Calculated properties

formula & system & theory & remark & result \\
\hline
Si-for-Zr substitution in amorphous Ni50Zr50 & arithmetic mean over sites & DFT-r2SCAN & not checked against measurements; a learned potential made the glass; only 1 site gave a value; sites were chosen for an easy hop of the host's atom & migration barrier into a neighboring Zr vacancy 0.47 eV \\
amorphous mixed oxide of indium, gallium and zinc in the atomic proportions 4:2:3 & Zn atom (with a share of the trapped electrons; neighbours O at 1.86, 2.00 and 2.21 Å; nearest metal In at 2.60 Å; 1.64 Å from the defect) at an O vacancy with one H 3.7 Å away (charge -1; as H on metal; the missing O was bonded to 1 In, 1 Ga and 2 Zn; the metals nearest to the vacant site are Zn at 1.6 Å, In at 2.0 Å, In at 2.2 Å, Zn at 2.3 Å and Ga at 3.0 Å) & r²SCAN ΔSCF & not checked against measurements; a learned potential made the glass; it may ionize in a larger cell; metals trap two of the electrons, and in HSE06 such forms are almost never as stable as charge +1; without the cell's charged background, about 0.2 eV higher per unit of positive charge & ΔBE(Zn 2p) relative to the Zn mean in the defect-free film 0.18 eV \\
a regular Si-Si bond with added 2 H near the interface of SiO2 on Si0.75Ge0.25(001) strained to Si & 1.5 Å into the Si0.75Ge0.25 from interface 1 & DFT-r2SCAN & one site in one model; includes a wider rearrangement of the stack; its depth differs with its charge; not checked against measurements & passivation reaction energy relative to H2 molecules, with the Fermi level at Si0.75Ge0.25 midgap (negative if exothermic) 0.60 eV \\
(0001) surface of β-Si3N4 with NH2 and NH coverages of 6.0 and 6.0 nm⁻² & N atom (in C4H13N2Si; bonded to 2 C and Si) of the adsorbed product of the step N-SiH2(NEt2)* + NH2 → N-SiH(NH2)(NEt2)* + H (earlier: SiH2(NEt2)2 binds at N-H and loses NEt2 as HNEt2), θ = 0.67 nm⁻² & PBEsol ΔSCF on r²SCAN+rVV10 geometries & not checked against measurements; the product may have lower forms & ΔEB(N 1s) vs. N bonded to 2 C and Si in gas-phase SiH2(NEt2)2 -1.08 eV \\
β-gallium oxide & gallium-site iridium (IrGa), charge +2, spin 1, on the Ga site with 6 O at a mean 2.00 Å, about Cs symmetry, nucleus: O with 1 Ir at 1.91 Å and 2 Ga at 1.92 Å, 1.91 Å from the atom with the most spin & DFT-HSE06 & - & p contribution to the site's PAW-sphere spin magnetisation 0.155 electrons \\
α-cristobalite SiO2(101) with 4.9 single silanols per nm² & band of the C-C stretch of CH bonded to two C and Ru (the lower in wavenumber of 2 such; one mode per cell) at the reacting site before the step O-Ru(C5H5)(CO)2* + H2O → O-Ru(OH)(CO)2* + CpH (earlier: RuCpEt(CO)2 binds at O-H and loses Et as C2H6), 1.6 nm² cell & r²SCAN+rVV10 & such values missed their lab check in r2SCAN+rVV10 & harmonic vibrational wavenumber ν̃ 1130 cm^-1; harmonic frequency ω of the deuterated analog (D for H) 1070 cm^-1 \\
amorphous In-Ga oxide (In:Ga = 3:1) & O atom (bonded to 2 In and 1 Ga; 3.36 Å from the defect) at interstitial H (charge -1; as a hydroxyl; nearest metals Ga at 2.4 Å, In at 2.4 Å, In at 2.5 Å, In at 2.7 Å and In at 3.5 Å) & HSE06 on r²SCAN geometries & such values missed their lab check; a learned potential made the glass; metals trap two of the electrons, and in HSE06 such forms are almost never as stable as charge +1; includes a lasting rearrangement of the glass & electric quadrupole coupling constant C_Q of the O-17 nucleus 4.67 MHz \\
reaction Ni(CH2CHCH2)2* → Ni(CH2CHCH2)(CH2CHCH)* + H* on Ni-terminated δ-Ni2Si(100) (axes b < a < c) precovered with 6.7 CH3 per nm² & simulation cell of 1.05 nm² in the surface plane & harmonic transition-state theory on rev-vdW-DF2 & this method missed its lab check on clean surfaces' barriers; the surface itself rearranges; the layer rearranges into a higher form than its reference, and a lower one may exist; getting through the layer probably has a higher barrier; may be too fast, as any rise to the separated fragments isn't counted & base-10 logarithm of the forward reaction rate constant in s⁻¹ at 200 °C 3.6; base-10 logarithm of the forward reaction rate constant in s⁻¹ at 300 °C 5.0; base-10 logarithm of the forward reaction rate constant in s⁻¹ at 400 °C 6.0; log10 of the reactive sticking probability at 300 °C, assuming no blocking by the layer -7.7 \\
cubic BN (F-43m) with Ge/(Ge+B) = 3.12% (2.7×10²¹ cm⁻³) & periodically repeated neutral dopants, lattice constants fixed at the undoped r2SCAN values, no SOC & LAK on r²SCAN geometries & the same calculation in HSE06 missed its lab check & theoretical Δ(EC − EV) on doping for the host-like band edges -0.195 eV \\
a-InGaZnO4 surface at a coverage of 6.9 OH/nm² & band of the antisymmetric deformation of CH3 bonded to C (6 modes per cell) at the reacting site before the step O-SiH2(NHtBu)* + H2O → O-SiH2(OH)* + tBuNH2 (earlier: SiH2(NHtBu)2 binds at O-H and loses NHtBu as tBuNH2), lateral cell size 1.2 nm² & r²SCAN+rVV10 & not checked against measurements; one small patch, and a learned potential made the glass & infrared intensity per cell for polarization perpendicular to the surface 11 km/mol \\
magnesium-doped SiGe (F-43m) with a dopant concentration of 7.3×10²⁰ atoms/cm³ (3.12% of the silicon replaced) & ordered alloy, periodic neutral dopants on -43m-symmetry sites, pristine r2SCAN cell & DFT-r2SCAN & not checked against measurements & mean Mg nearest-neighbour bond length 2.537 Å; Mg off-center displacement 0.00 Å; ⟨dNN⟩ of the replaced atom in the pure host 2.402 Å \\
I in place of one Si atom 5.0 Å below the Si/Ti-terminated TiSi(210) surface & axes b < c < a & r²SCAN+rVV10 on rescaled rev-vdW-DF2 geometries & the same calculation in rev-vdW-DF2 missed its lab check on pure metals & substitutional formation energy E_f (μ_I from gaseous HI minus 1/2 H2, μ_Si from bulk solid Si) 4.08 eV \\
Si(100)-(2×1), with one H on each dimer atom & C atom (in C5H5Ni; bonded to H, 2 C and Ni; one of 5 alike) of the adsorbed product of the step Si-H* + NiCp2 → Si-Ni(C5H5)* + CpH, coverage 0.85 per nm² & PBEsol ΔSCF on r²SCAN+rVV10 geometries & not checked against measurements; the product may have lower forms; less sure, as electrons probably drifted into a level that the hole pulls down & C 1s core-level shift with respect to C bound to 4 H atoms in gaseous CH4 -1.60 eV \\
ε-TaN(10-11), N-terminated, with one N at 2.4 Å depth replaced by Zn & - & rev-vdW-DF2 & this method missed its lab check on pure metals & Zn-for-N substitution energy vs. solid Zn (Zn source) and NH3(g) less 3/2 H2 (N sink) 6.46 eV; E_seg (vs. equivalent site 4.8 Å deep, negative when this site is preferred) -0.98 eV \\
bilayer of GaSe-type Ga2SSe (Se-Ga-Ga-S from the bottom) on HfS2 sliding from AbC AccA to AbC BaaB stacking & stacking sequence read from the bottom up, capital letters denote anions, lattice-matched by strain & DFT (LDA) & not checked against measurements & lattice constant 3.593 Å; change in the electrostatic potential step (top vacuum minus bottom vacuum) -99.6 mV; switchable P_2D (half the absolute change in vertical dipole per area) 0.441 pC/m; per-cell sliding energy barrier out of AbC AccA stacking 24.81 meV per unit cell; sliding barrier normalized by interface area, starting from AbC AccA stacking 2.219 meV/Å²; sliding barrier out of AbC BaaB stacking 2.85 meV per unit cell \\
ligand-exchange reaction ZrCl4 + Al(N(CH3)2)3 → Zr(N(CH3)2)Cl3 + Al(N(CH3)2)2Cl in the gas phase & - & ωB97X-D3(BJ) & - & internuclear separation of the reacting Zr–Cl bond in the first reactant 2.31 Å; Mayer bond order (MBO) of the reactive Zr–Cl bond in the first reactant 1.12; Hirshfeld charge of Zr in the first reactant 0.63 e; second reactant's reacting Al–N bond length 1.78 Å; Mayer's bond order for the reacting aluminum-nitrogen bond in the second-listed reactant 1.11; aluminum partial charge in reactant 2 (Hirshfeld scheme) 0.58 e \\